compound, symmetry, case, functional, remark, result
BaSn, "Cmcm, no. 63", "structure optimized with r2SCAN, axes chosen so that b > a > c", LAK, -, Sharvin conductance per unit area through the (001) plane 0.0970 ×10¹⁵ S/m²; Sharvin conductance per unit area through the (100) plane 0.0692 ×10¹⁵ S/m²; Sharvin conductance per unit area through the (010) plane 0.0341 ×10¹⁵ S/m²; Sharvin conductance per unit area through the (110) plane 0.0670 ×10¹⁵ S/m²; Sharvin conductance per unit area through the (101) plane 0.0874 ×10¹⁵ S/m²; Sharvin conductance per unit area through the (011) plane 0.0921 ×10¹⁵ S/m²
Σ51 (551)[1-10] symmetric tilt grain boundary in diamond-cubic C, -, -, PBEsol, not checked against measurements, GB energy 2.459 J m⁻²
bare Ge(001)-2×1, -, "band of the bend of GeH bonded to three Ge (2 modes per cell) at the reacting site after the step Si2H6(g) → Si2H5* + H* (at neighbouring atoms of two dimers in one row (bare Ge and bare Ge)), cell area 2.6 nm²", r²SCAN+rVV10, the product may have lower forms, harmonic wave number of the lowest-energy mode in the band 552 cm-1; ν̃_harm of the band's highest-wavenumber component 562 cm-1
SiH3Cl* on Ir(111), -, -, rev-vdW-DF2, "this method missed its lab check on binding energies; some starts fell apart, so it may be short-lived", harmonic free energy of adsorption at 10 Pa and 200 °C 0.67 eV; harmonic free energy of adsorption at 10 Pa and 300 °C 0.88 eV; harmonic free energy of adsorption at 10 Pa and 400 °C 1.09 eV
oxygen vacancy in amorphous indium–zinc oxide (In:Zn atomic ratio 2:1), -, "168-atom supercell, sample 6", HSE06 + transition-state theory with r²SCAN prefactors, a learned potential made the glass; not checked against measurements, log10 of the defect diffusion coefficient in cm²/s for charge state +2 at 100 °C -13.6; log10 of the defect diffusion coefficient in cm²/s for charge state +2 at 200 °C -11.1; log10 of the defect diffusion coefficient in cm²/s for charge state +2 at 300 °C -9.4; log10 of the defect diffusion coefficient in cm²/s for charge state +2 at 400 °C -8.3
an isolated pair of neutral Ne and Pb atoms, -, lowest electronic state found, scalar-relativistic r²SCAN, -, highest occupied one-electron energy level at an internuclear separation of 2 Å -3.94 eV; highest occupied one-electron energy level at an internuclear separation of 2.2 Å -4.01 eV; highest occupied one-electron energy level at an internuclear separation of 2.4 Å -4.07 eV; highest occupied one-electron energy level at an internuclear separation of 2.6 Å -4.11 eV; highest occupied one-electron energy level at an internuclear separation of 2.8 Å -4.15 eV
clean TiN(100) surface, -, "reaction Ru(EtCp)2 → C14H17Ru* + H* (by C-H scission, on the surface's metal atoms; Ru(EtCp)2 = bis(ethylcyclopentadienyl)ruthenium) at a full inhibitor layer of hexafluoroacetylacetone (enol) (bound by Hhfac → C5HO2F6* + ½ H2; 2.8 per nm²), cell footprint 1.78 nm², gas pressure set to 10 Pa", transition-state theory on optB88-vdW//r²SCAN+rVV10, "not checked against measurements; from a constrained structure, not a true saddle; its electronic state is in doubt; with estimated vibrations", Arrhenius activation energy for reaction from the adsorbed state (250 °C) 3.36 eV; log10(k/s⁻¹) from the adsorbed state at 250 °C -18.9; log10 of the reactive sticking coefficient at 250 °C -30.0
PH3* on Cu(111), -, -, rev-vdW-DF2, -, "change in zero-point energy upon adsorption 0.07 eV; q_ads (Bader) 0.14 e; work-function difference between the surface with and without the adsorbate, one adsorbate per 0.9 nm² -0.77 eV; upper end of the adsorbate's harmonic vibrational spectrum 2338 cm-1"
gaseous Te(OMe)⁻, -, "singlet, anion of: methoxotellurium", ωB97X-D3(BJ), -, r(Te-O) 2.042 Å
the reaction CH3OH* → CH3O* + H* on Rh(111) precovered with 9.9 CO per nm², -, 1.01 nm² cell, harmonic transition-state theory on RPBE//rev-vdW-DF2, "the barrier may be too high, as the path starts above the reactants' lowest state; the reactant is unbound in this method, so this means little", log10 of the forward rate constant in s⁻¹ at 200 °C -1.1; log10 of the forward rate constant in s⁻¹ at 300 °C 1.3; log10 of the forward rate constant in s⁻¹ at 400 °C 3.0
trilayer MoSe2–WSe2–WSe2 stacked AbA–BaB–AcA from the bottom up, -, "site order bottom to top, uppercase = anion, coherently strained layers", rev-vdW-DF2, not checked against measurements, perpendicular separation of neighbouring atomic planes across the gap between layers 1 and 2 from the bottom 3.167 Å; perpendicular separation of neighbouring atomic planes across the gap between layers 2 and 3 from the bottom 3.185 Å
a free-standing (011) film of 8 cation layers cut from polar orthorhombic (Pca21) ZrO2, -, "polar axis c, with 3 × (O added as a peroxide) on each face per 38 Å² cell", one-shot HSE06 on r²SCAN+rVV10 orbitals and geometries, not checked against measurements; the k-mesh can miss a band edge, "E_vac − E_CBM(bulk) at the positive polar face 3.09 eV; electron affinity χ of the negatively poled surface, referenced to the bulk conduction band minimum 3.91 eV"
aqueous [Cr(SO4)(H2O)5]⁺, -, "octahedral, quartet, ligand bound by 1 sulfuryl O; ligand, in any protonation state: sulfate", ωB97M-V/SMD//B3LYP-D4 with no outer waters, -, Wiberg bond order from Cr to the ligand's sulfuryl O 0.51; min. Cr–O(aqua) Wiberg bond order (WBO) 0.31; highest WBI among the Cr–H2O bonds 0.38
single Y atom on freestanding pristine monolayer 1T-PtS2, -, -, r²SCAN+rVV10, this method missed its lab check, "E_ads at the most favorable site, referenced to the isolated atom, positive for binding 6.27 eV; transition-state energy for penetration relative to the free atom -3.29 eV; energy at the most stable site relative to bulk Y -1.94 eV; E_f of the penetration transition state (μ_Y = bulk Y) 1.04 eV"
gas-phase reaction LaEt3 + H2O → LaEt2(OH) + C2H6, -, -, PBE0-D3(BJ), not checked against measurements; the reactants first form a complex; the barrier from the reactants' complex may be much higher, "H_TS − ΣH(separated reactants) at 298 K, one step -63.5 kJ mol⁻¹; activation entropy ΔS‡ at 298 K and 1 bar, elementary step, referenced to the isolated reactants -139 J/(mol K)"
rutile SnO2 STGB with boundary plane (401) and tilt axis [010], -, -, r2SCAN, "from thin grains and few k-points, so it can be tenths of an eV off; the two grains' band edges are offset, which narrows the gap; a lower structure may exist", theoretical bandgap 1.06 eV